DFT results

crystal  space group  case  functional  lowest optical phonon at the zone centre (negative if imaginary) [cm⁻¹]
tetragonal Cs2 Se4 Tl1 V1  I4̄2m, No. 121  -1.5% uniaxial strain along [110]  MACE-MPA-0+D3(BJ) (machine-learned potential)  26.11
orthorhombic Au1 Ba4 Mg2 Pt1 Sn4  Imm2, No. 44  -  DFT-PBEsol  33.94